Calculated properties

binary-encounter-Bethe (BEB) theory on G0W0 levels//ωB97X-D3(BJ) run on gaseous WH2, name: tungsten dihydride (remark: not checked against measurements) finished: ⟨σ_ion v⟩ for Maxwellian electrons at kT_e = 2 eV = 7.1e-16 m³/s, ⟨σ_ion v⟩ for Maxwellian electrons at kT_e = 3 eV = 4.2e-15 m³/s, ⟨σ_ion v⟩ for Maxwellian electrons at kT_e = 5 eV = 2e-14 m³/s, ⟨σ_ion v⟩ for Maxwellian electrons at kT_e = 10 eV = 7.9e-14 m³/s
G0W0@ωB97X-D3(BJ)//ωB97X-D3(BJ) run on gaseous Cu(nacnac)(NCMe), name: (acetonitrile)(N,N'-dimethyl-2,4-pentanediiminato)copper (remark: not checked against measurements) finished: ionisation energy of occupied level 7, counted from the highest, degenerate levels grouped = 10.6 eV, ionisation energy of occupied level 8, counted from the highest, degenerate levels grouped = 10.9 eV, ionisation energy of occupied level 9, counted from the highest, degenerate levels grouped = 11.2 eV, ionisation energy of occupied level 10, counted from the highest, degenerate levels grouped = 12.3 eV, ionisation energy of occupied level 11, counted from the highest, degenerate levels grouped = 12.5 eV, ionisation energy of occupied level 12, counted from the highest, degenerate levels grouped = 12.6 eV
PBEsol ΔSCF on r2SCAN+rVV10 geometries run on bare InP(110), C atom (in C2H5Zn; bonded to 3 H and C) of the adsorbed product of the step ZnEt2 → ZnEt* + Et*, coverage 0.68 per nm² (remark: not checked against measurements; the product may have lower forms) finished: core-level C 1s binding-energy shift relative to C bonded to 3 H and C in gaseous ZnEt2 = -0.79 eV
r2SCAN on HSE06 geometries run on HfZrO4 (Pc), Sr on Hf's site next to interstitial H, polar orthorhombic phase, Hf and Zr in alternate (001) planes, charge 0, spin 1/2, about C1 symmetry, nucleus: Sr with 8 O at 2.30 to 3.03 Å and 1 H at 2.81 Å, part of the defect, 2.32 Å from the atom with the most spin (remark: this charge is never the stable one) finished: ⁸⁷Sr QCC (eQV_zz/h) = -49.1 MHz, spin density integrated over the atom's Voronoi cell = 0.022 electrons
optB86b-vdW on r2SCAN geometries run on Ti₂CN (No. 141), Zn on the C site, an ordered alloy (remark: not checked against measurements) finished: Zn impurity formation energy, referenced to bulk Zn and diamond = 4.60 eV
optB88-vdW//rev-vdW-DF2 run on the reaction Al(CH3)2Cl* → Al(CH3)Cl* + CH3* on Al/Co-terminated CoAl(110) precovered with 17.6 Co per nm², 0.91 nm² cell (remark: the same calculation in rev-vdW-DF2 missed its lab check on clean surfaces' barriers; no saddle, as the path falls straight to the products; a reactant or product has no intact minimum; further bonds break past the saddle) finished: E_a,app along the proposed path (gas-phase reactant as reference) = -1.85 eV
TASK on r2SCAN geometries run on MgZnO2 (Pmc21) with Mo on 3.12% of the Zn sites (6.6×10²⁰ cm⁻³), ordered alloy, periodic array of neutral dopants, at the undoped r2SCAN lattice, site symmetry 1, no spin-orbit coupling (remark: not checked against measurements; another form is close in energy, and other methods may prefer it; its carriers are neither clearly free nor bound) finished: doping-induced shift of the lowest level of the split valence band edge (majority spin) = -0.086 eV, spectral weight w of the lowest-lying sublevel of the majority-spin valence-band edge = 37 %, shift of the second-lowest majority-spin VBM-derived level upon doping = 0.019 eV, majority-spin spectral weight of the second-lowest level of the split valence band edge = 54 %
r2SCAN meta-GGA run on beta-Ga2O3 (C2/m), S on O's site next to a vacancy of Ga, on the Ga site with 4 O neighbours at a mean 1.84 Å and the O site with 3 Ga neighbours at a mean 1.87 Å, net spin 1 μB at charge +2 and 0 μB at charge +1, in a metastable form at charge +1 (remark: it has rearranged away from the named sites; one charge is never the lowest (negative U); the same atoms are lower as another defect; the host also self-traps holes; such energies were too low in their lab check) finished: vertical emission energy for radiative hole capture at charge state +1 = 0.67 eV